Compound & System & Functional & Nearest-neighbor distance from the molecule's N to surface Mo [Å] & Largest Si-N bond stretch on adsorption [%] & Adsorbate net charge from Bader analysis [e] \\
\hline
bare (110) face of molybdenum & (diethylamino)trimethylsilane adsorbed, 1.12 nm² of surface per supercell & r2SCAN+rVV10 & 2.62 & 5 & -0.13 \\